{"compound": "AcFS", "space_group": "No. 129", "system": "iron-for-actinium substitution (Fe_{Ac}), in the growth limit that most favours this defect", "method": "r2SCAN with HSE06 band edges", "defect formation energy at the valence band maximum (q = +1) [eV]": 1.56, "defect formation energy at the valence band maximum (q = 0) [eV]": 2.18, "defect formation energy at the valence band maximum (q = -1) [eV]": 3.54, "defect formation energy at the valence band maximum (q = -2) [eV]": 6.54}